First-principles data

1. Li4Cr3V3W2O16 in P1: r2SCAN+U formation energy -2.36 eV per atom
2. La2Cu2O5 in C2/c: r²SCAN bulk over shear modulus 2.32, longitudinal sound speed 5.69 km/s, transverse sound speed 2.98 km/s, mean sound speed 3.33 km/s, Debye temperature 423 K, minimum lattice thermal conductivity 1.2 W/(m K)